Crystal, Symmetry, Case, Method, Remark, Result
Co2PdNi2, No. 160, -, GGA-PBEsol, -, bulk modulus 225 GPa
BeGePAs, No. 24, "neutral vacancy on the P sublattice (V_P), 64-atom simulation cell", DFT-LDA, doubtful, total magnetic moment per cell 0.494 μ_B; maximum local spin moment 0.040 μ_B
AlB2P2As, No. 119, -, PBEsol+D3(BJ), -, calculated minimum direct energy gap 0.619 eV
CaAg3Ga3, No. 11, "(010) face, 6.5 Å thick", HSE, -, N(E) within ~0.2 eV of EF 0.302 states/eV per atom
Sc5Al3N8, P4mm, -, HSE, -, calculated largest energy gap near the Fermi level 1.273 eV; calculated electronic gap between occupied and empty levels 1.273 eV
CaOBr, No. 12, -, M06-SX, -, calculated largest energy gap near the Fermi level 5.035 eV; calculated electronic gap between occupied and empty levels 5.035 eV
Ca2Pd3Sb2, No. 12, "(100) face, 9.9 Å thick", MS-PBEl, doubtful: it includes the strain energy of another functional's geometry, surface formation energy 0.7 J m⁻²
InAlO3, No. 161, -, SOGGA, doubtful: it includes the strain energy of another functional's geometry, formation energy from the elements -2.3 eV atom⁻¹
Sr2CaP4, No. 43, -, GGA-PBEsol, -, volume per atom 24 Å3/atom
Ca2Pt2Ga, No. 2, "Al incorporated on the Ga sublattice (Al_Ga), 1/6 substitution", GGA-PBEsol, -, ΔE_sub -0.1 eV
In2S3, Pbam, "P substituting for S (site 2 of 3), 1 in 24", rVV10, -, total magnetic moment per cell 1 μ_B; maximum local spin moment 0.398 μ_B
YZn2Ga, No. 194, -, HSE, doubtful: it includes the strain energy of another functional's geometry, formation energy from the elements -0.4 eV atom⁻¹
Mn2CoAl, No. 216, "Hg incorporated on the Al sublattice (Hg_Al), 1/8 substitution", r²SCAN, "doubtful: the run may have ended in a false, metastable or unconverged electronic or spin state", total magnetic moment per cell 63 μ_B; maximum local spin moment 3.661 μ_B
RhAg3Zn4, No. 123, "neutral vacancy on the Zn sublattice (V_Zn) (next to 8 Ag and 6 Zn), 32-atom simulation cell", r²SCAN, -, mean outward NN displacement Δr around the defect -0.048 Å; largest displacement of a host atom 0.107 Å
Ga2NP, No. 8, "(010) face, 3.5 Å thick", r²SCAN+rVV10, -, electron affinity (EA) 3.1 eV
mercury(II) tungstate (HgWO4), No. 15, "Al incorporated on the Hg sublattice (Al_Hg), 1/4 substitution", r²SCAN, -, lattice parameter along the a axis 11.41 Å; unit-cell parameter b 5.962 Å; unit cell dimension c 5.088 Å; average nearest-neighbor distance at the 2-coordinate dopant site 1.843 Å; change in average atomic volume -5.541 %